DFT results

When an O atom (bonded to 1 In and 2 Zn; to 2 In and 2 Zn without the defect; 3.22 Å from the defect) at interstitial H (charge -1; as a hydroxyl; nearest metals Zn at 2.4 Å, Zn at 2.5 Å, In at 2.7 Å, In at 2.8 Å and In at 3.0 Å) in amorphous indium-zinc oxide (2:1 In:Zn) is calculated with HSE06 on r2SCAN geometries (remark: such values missed their lab check; a learned potential made the glass; metals trap two of the electrons, and in HSE06 such forms are almost never as stable as charge +1; includes a lasting rearrangement of the glass; the sign means little, as η is near 1), the quadrupole coupling C_Q of ¹⁷O is 1.83 MHz. When an O atom (bonded to 3 Ga; 2.92 Å from the defect) at an O vacancy holding one H (charge +1; as H on metal; the missing O was bonded to 2 Ga and 1 Zn; nearest metals Ga at 1.6 Å, Zn at 2.3 Å, Ga at 2.8 Å, Ga at 2.8 Å and Ga at 3.2 Å) in amorphous gallium-zinc oxide (5:1 Ga:Zn) is calculated with LAK on r2SCAN geometries (remark: such values missed their lab check; a learned potential made the glass), the quadrupole coupling C_Q of ¹⁷O is 5.42 MHz. When an O atom (bonded to 3 In and 1 Ga; 3.81 Å from the defect) at interstitial H (charge -1; as H on metal; nearest metals In at 1.9 Å, In at 1.9 Å, In at 2.4 Å, In at 3.1 Å and In at 3.2 Å) in amorphous indium-gallium oxide (3:1 In:Ga) is calculated with HSE06 on r2SCAN geometries (remark: such values missed their lab check; a learned potential made the glass; usually not the lowest form at this charge), the quadrupole coupling C_Q of ¹⁷O is -1.73 MHz. We ran r2SCAN on an O atom (bonded to 2 Ga and 1 Zn at 1.85 to 1.89 Å) in a-InGaZnO (In:Ga:Zn = 1:1:2) (defect-free, quenched sample 8) (remark: such values missed their lab check; a learned potential made the glass) and found that its quadrupole coupling C_Q of ¹⁷O is 5.38 MHz and its field-gradient asymmetry η is 0.52. When an O atom (bonded to 3 Ga; 3.91 Å from the defect) at an O vacancy (charge +2; the missing O was bonded to 3 Ga; nearest metals Ga at 1.8 Å, Ga at 2.3 Å, Ga at 2.4 Å, Ga at 2.5 Å and In at 3.5 Å) in amorphous indium-gallium oxide (1:5 In:Ga) is calculated with r2SCAN (remark: such values missed their lab check; a learned potential made the glass; the sign means little, as η is near 1), the quadrupole coupling C_Q of ¹⁷O is 4.52 MHz and the field-gradient asymmetry η is 0.94. We ran HSE06 on r2SCAN geometries on an O atom (bonded to 1 In and 2 Zn at 1.89 to 2.06 Å) in amorphous In-Ga-Zn oxide (In:Ga:Zn = 3:2:1) (defect-free, quenched sample 3) (remark: such values missed their lab check; a learned potential made the glass) and found that its quadrupole coupling C_Q of ¹⁷O is 6.48 MHz. When an O atom (bonded to 3 In; 2.86 Å from the defect) at an O vacancy (charge 0; the missing O was bonded to 1 In and 2 Ga; nearest metals In at 1.6 Å, Ga at 1.8 Å, Ga at 2.1 Å, In at 2.9 Å and In at 3.6 Å) in amorphous In-Ga-Zn oxide (In:Ga:Zn = 2:3:1) is calculated with r2SCAN (remark: such values missed their lab check; a learned potential made the glass), the quadrupole coupling C_Q of ¹⁷O is 5.87 MHz and the field-gradient asymmetry η is 0.21. When an O atom (bonded to 1 In and 3 Zn; 2.53 Å from the defect) at interstitial H (charge -1; as H on metal; nearest metals Zn at 1.6 Å, Zn at 1.7 Å, Zn at 2.0 Å, Zn at 2.6 Å and Zn at 3.4 Å) in amorphous indium-zinc oxide (1:3 In:Zn) is calculated with r2SCAN (remark: such values missed their lab check; a learned potential made the glass; usually not the lowest form at this charge), the quadrupole coupling C_Q of ¹⁷O is -0.77 MHz and the field-gradient asymmetry η is 0.88. When an O atom (bonded to 3 In; 3.26 Å from the defect) at an O vacancy holding one H (charge +1; as H on metal; the missing O was bonded to 3 In; nearest metals In at 2.0 Å, In at 2.3 Å, In at 2.3 Å, Zn at 3.0 Å and In at 3.4 Å) in amorphous indium-zinc oxide (5:1 In:Zn) is calculated with HSE06 on r2SCAN geometries (remark: such values missed their lab check; a learned potential made the glass), the quadrupole coupling C_Q of ¹⁷O is 4.97 MHz. We ran LAK on r2SCAN geometries on an O atom (bonded to 4 In; 2.69 Å from the defect) at interstitial H (charge -1; as a hydroxyl; nearest metals Zn at 2.6 Å, In at 2.7 Å, In at 3.0 Å, In at 3.1 Å and In at 3.1 Å) in amorphous In-Ga-Zn oxide (In:Ga:Zn = 2:1:1) (remark: such values missed their lab check; a learned potential made the glass; metals trap two of the electrons, and in HSE06 such forms are almost never as stable as charge +1; includes a lasting rearrangement of the glass) and found that its quadrupole coupling C_Q of ¹⁷O is 3.10 MHz. When an O atom (bonded to 2 In and 2 Zn at 1.93 to 2.24 Å) in amorphous In-Ga-Zn oxide (In:Ga:Zn = 5:1:6) (defect-free, quenched sample 5) is calculated with HSE06 on r2SCAN geometries (remark: such values missed their lab check; a learned potential made the glass), the quadrupole coupling C_Q of ¹⁷O is 4.39 MHz. When an O atom (bonded to 1 In and 2 Ga; 2.90 Å from the defect) at an O vacancy (charge +2; the missing O was bonded to 1 In and 3 Ga; nearest metals In at 2.0 Å, Ga at 2.3 Å, Ga at 2.3 Å, Ga at 2.6 Å and Ga at 3.4 Å) in a-InGaZnO (In:Ga:Zn = 1:2:1) is calculated with r2SCAN (remark: such values missed their lab check; a learned potential made the glass; includes a lasting rearrangement of the glass), the quadrupole coupling C_Q of ¹⁷O is 5.03 MHz and the field-gradient asymmetry η is 0.48. We ran r2SCAN on an O atom (bonded to 2 Ga and 1 Zn; 2.92 Å from the defect) at an O vacancy (charge 0; the missing O was bonded to 1 In, 1 Ga and 1 Zn; nearest metals Ga at 1.6 Å, Zn at 1.6 Å, In at 1.9 Å, Ga at 3.5 Å and Ga at 3.6 Å) in amorphous InGaZnO4 generated with a cooling rate of 3 K/ps (remark: such values missed their lab check; a learned potential made the glass) and found that its quadrupole coupling C_Q of ¹⁷O is 5.11 MHz and its field-gradient asymmetry η is 0.23. We ran r2SCAN on an O atom (bonded to 1 In and 2 Ga; to 1 In and 3 Ga without the defect; 2.12 Å from the defect) at an O vacancy (charge +2; the missing O was bonded to 2 In and 1 Ga; nearest metals In at 1.9 Å, In at 2.3 Å, Ga at 2.6 Å, Ga at 3.1 Å and In at 3.2 Å) in amorphous In-Ga oxide (In:Ga = 1:1) (remark: such values missed their lab check; a learned potential made the glass) and found that its quadrupole coupling C_Q of ¹⁷O is 5.25 MHz and its field-gradient asymmetry η is 0.32. We ran r2SCAN on an O atom (bonded to 1 In and 4 Zn at 2.04 to 2.21 Å) in amorphous In-Zn oxide (In:Zn = 1:1) (defect-free, quenched sample 5) (remark: such values missed their lab check; a learned potential made the glass) and found that its quadrupole coupling C_Q of ¹⁷O is 1.32 MHz and its field-gradient asymmetry η is 0.24. When an O atom (bonded to 1 In and 2 Ga; 3.36 Å from the defect) at an O vacancy holding one H (charge -1; as H on metal; the missing O was bonded to 1 In and 2 Ga; nearest metals Ga at 1.7 Å, Ga at 1.9 Å, In at 1.9 Å, In at 3.2 Å and In at 3.3 Å) in amorphous indium-gallium oxide (2:1 In:Ga) is calculated with HSE06 on r2SCAN geometries (remark: such values missed their lab check; a learned potential made the glass; it may ionize in a larger cell; metals trap two of the electrons, and in HSE06 such forms are almost never as stable as charge +1), the quadrupole coupling C_Q of ¹⁷O is 5.77 MHz. We ran r2SCAN on an O atom (bonded to 3 Zn; 3.08 Å from the defect) at an O vacancy holding one H (charge +1; as H on metal; the missing O was bonded to 2 Ga and 1 Zn; nearest metals Ga at 1.8 Å, Zn at 2.0 Å, Ga at 2.8 Å, Ga at 3.5 Å and Ga at 3.6 Å) in amorphous gallium-zinc oxide (1:1 Ga:Zn) (remark: such values missed their lab check; a learned potential made the glass) and found that its quadrupole coupling C_Q of ¹⁷O is 3.12 MHz and its field-gradient asymmetry η is 0.76. We ran r2SCAN on an O atom (bonded to 2 In, 1 Ga and 1 Zn; 3.99 Å from the defect) at interstitial H (charge +1; as a hydroxyl; nearest metals Zn at 2.4 Å, In at 2.5 Å, Zn at 2.7 Å, In at 2.8 Å and Ga at 2.8 Å) in a-InGaZnO (In:Ga:Zn = 3:1:2) (remark: such values missed their lab check; a learned potential made the glass; the sign means little, as η is near 1) and found that its quadrupole coupling C_Q of ¹⁷O is 2.24 MHz and its field-gradient asymmetry η is 0.99. We ran r2SCAN on an O atom (bonded to 2 In, 1 Ga and 1 Zn; 3.20 Å from the defect) at an O vacancy holding one H (charge -1; as H on metal; the missing O was bonded to 3 In and 1 Zn; nearest metals In at 1.8 Å, In at 2.2 Å, Zn at 2.2 Å, In at 2.3 Å and Zn at 3.7 Å) in a-InGaZnO (In:Ga:Zn = 2:1:2) (remark: such values missed their lab check; a learned potential made the glass; it may ionize in a larger cell; metals trap two of the electrons, and in HSE06 such forms are almost never as stable as charge +1) and found that its quadrupole coupling C_Q of ¹⁷O is 3.56 MHz and its field-gradient asymmetry η is 0.76. When an O atom (bonded to 1 In and 2 Ga; 2.70 Å from the defect) at an O vacancy with two H 3.5 and 4.1 Å away (charge 0; as two H on metals; the missing O was bonded to 1 In and 2 Ga; the metals nearest to the vacant site are Ga at 2.0 Å, In at 2.0 Å, Ga at 2.3 Å, In at 3.0 Å and In at 3.5 Å) in amorphous indium-gallium oxide (1:2 In:Ga) is calculated with r2SCAN (remark: such values missed their lab check; a learned potential made the glass), the quadrupole coupling C_Q of ¹⁷O is 6.66 MHz and the field-gradient asymmetry η is 0.29. When an O atom (bonded to 1 Ga and 2 Zn; 3.29 Å from the defect) at an O vacancy holding two H (charge +2; as one H on metal and a hydroxyl; the missing O was bonded to 1 Ga and 3 Zn; nearest metals Ga at 1.6 Å, Zn at 2.1 Å, Zn at 2.1 Å, Zn at 2.6 Å and In at 3.4 Å) in amorphous In-Ga-Zn oxide (In:Ga:Zn = 1:3:6) is calculated with LAK on r2SCAN geometries (remark: such values missed their lab check; a learned potential made the glass), the quadrupole coupling C_Q of ¹⁷O is 4.77 MHz. When an O atom (neighbours Ga at 1.85 Å (which has 4 O), Ga at 1.90 Å (5 O), In at 2.12 Å (6 O); 3.77 Å from the defect) at an O vacancy (charge +2; the missing O was bonded to 2 Ga and 1 Zn; nearest metals Zn at 2.0 Å, Ga at 2.4 Å, Ga at 3.0 Å, Zn at 3.5 Å and In at 3.6 Å) in a-InGaZnO (In:Ga:Zn = 1:4:1) is calculated with r2SCAN (remark: such values missed their lab check; a learned potential made the glass), the quadrupole coupling C_Q of ¹⁷O is 4.99 MHz and the field-gradient asymmetry η is 0.37. When an O atom (bonded to 3 Ga at 1.85 to 1.89 Å) in a-InGaZnO (In:Ga:Zn = 1:3:2) (defect-free, quenched sample 8) is calculated with HSE06 on r2SCAN geometries (remark: such values missed their lab check; a learned potential made the glass), the quadrupole coupling C_Q of ¹⁷O is 6.25 MHz. When an O atom (bonded to 2 Ga and 1 Zn; to 2 Ga without the defect; 3.09 Å from the defect) at an O vacancy holding one H (charge -1; as H on metal; the missing O was bonded to 3 Ga; nearest metals Ga at 1.5 Å, Ga at 2.0 Å, Zn at 2.7 Å, Ga at 2.8 Å and Zn at 3.4 Å) in amorphous Ga-Zn oxide (Ga:Zn = 2:1) is calculated with HSE06 on r2SCAN geometries (remark: such values missed their lab check; a learned potential made the glass; metals trap two of the electrons), the quadrupole coupling C_Q of ¹⁷O is -4.19 MHz.